First-principles data

Compound, Space group, Case, Theory, Remark, me* [m₀]
K2ScInO4, P-6m2, -, PBEsol, -, 0.49
SnZrO3, Amm2, -, GLLB-SC, -, 0.41
corundum-type Mg4Ta2O9, P-3c1, +2% biaxial strain in the (11-20) plane, PBEsol, -, 1.27
C12H10Cl2ZnN2O4, P-1, uniaxial strain ∥ [100]: -1.5%, r2SCAN+D3(BJ), -, 2.39
Cs3NbO4, Imm2, "+1.5% biaxial strain in (001), no Poisson relaxation", PBEsol, -, 0.53
Zr4SnS10, C2/m, -, r2SCAN+D3(BJ), -, 0.65
monoclinic FeNbO4, P2/c, -1% (001) biaxial strain, r²SCAN, doubtful, 3.73
C7H6BrN3O4S2, P1, -, LDA, doubtful, 4.15
Sn2MgO3, Pmn21, +2% biaxial strain in the (001) plane, LAK, doubtful, 0.47
MgMnBr6, P312, -, HSE06, -, 0.91
GaBiS2, R-3m, -, GAM, -, 0.19
SiCl4, I-43m, at 1.5 GPa, rVV10, -, 0.73
LaScO3, P2/c, -, r²SCAN, -, 1.27
Rb2MgCdF6, Fm-3m, +2% (001) biaxial strain, PBEsol, -, 0.51
Ag2MgSiO4, I-4, P = 2 GPa, r²SCAN, -, 0.39
Se2S, P1, -2.4% (001) biaxial strain, N12-SX, -, 0.46
Cu2MnTiS4, Fmm2, -, HSE06, -, 0.79
Ba2ScNbO6, Amm2, -1.5% (010) biaxial strain, PBEsol, -, 0.91
BaP2HfO6, R-3, -, r²SCAN, -, 0.73
Cd3MgS2Te2, Pmm2, +1.6% (100) biaxial strain, MN15-L, -, 0.15
C4H6N4O3S2, P-1, P = 6 GPa, r2SCAN+D3(BJ), -, 2.34
Mg3OSe2, Immm, -, LDA, -, 0.17
SrPbLa2CoTe2O12, R3, constrained to the BaSrLa2CoTe2O12 lattice, PBEsol, doubtful: the gap is so narrow that the bands may be inverted, 6.84
AlGa3S4Br4, Cm, -, r²SCAN, -, 0.41